Computed values

Task: estimate the LDA result for YAgSTe [R3m, no. 160] (remark: doubtful: it includes the strain energy of another functional's geometry).
Answer: energy of formation -1.10 eV per atom

Q: What does LDA give for ZrZnK2O4 [F-43m, no. 216]?
A: The energy of formation is -2.15 eV per atom.